Computed values

rhombohedral ordered Cs<sub>0.8</sub>K<sub>0.2</sub>H [R-3m, no. 166] by GGA-PBEsol => minimum optical phonon frequency ω<sub>min</sub> at the Γ point (imaginary modes negative) 26.47 cm⁻¹